In2SeS (space group P63mc), sheet, 3 layers
functional: PW91
remark: doubtful
ionization energy: 5.60 eV

Ga3AlN4 (11-20) (space group P3m1, No. 156), film 4.8 angstroms in thickness
functional: DFT-PBEsol
ionization energy: 5.48 eV

ScAlN2 (10-10) (space group R-3m, No. 166), film 3.5 angstroms in thickness
functional: DFT (LDA)
ionization energy: 4.62 eV

InGaAs2 (space group P3m1), (11-20) surface, 6.2 Å film
functional: DFT-PBEsol
ionization energy: 5.25 eV

Cd2ZnTe3 (110) (space group Cmc2_1, No. 36), film 13.2 angstroms in thickness
functional: DFT-PBEsol
ionization energy: 5.29 eV

HfO2 (100) (space group P4_2/nmc, No. 137), film 7.1 angstroms in thickness
functional: HSE06@PBE
ionization energy: 6.94 eV

WSeTe (space group P6_3mc, No. 186), ultrathin sheet, 3L
functional: DFT-r2SCAN
remark: doubtful
ionization energy: 5.49 eV

Ge2Si3 (001) (space group C2/m, No. 12), 16.1 Å film with H-terminated surfaces
functional: DFT-r2SCAN
ionization energy: 4.83 eV

AsSbBr3I3, ultrathin sheet
functional: DFT-PBE
remark: doubtful
ionization energy: 6.74 eV

zinc-blende SiGe (110), 9.8 Å film with H-terminated surfaces
functional: revTPSS
ionization energy: 4.58 eV

ZrTiO4 (space group C2), (100) surface, 9.7 Å film
functional: DFT-PBE
ionization energy: 7.57 eV

Al2PAs (110) (space group Pmn2_1, No. 31), film 6.8 angstroms in thickness
functional: PW91
ionization energy: 5.61 eV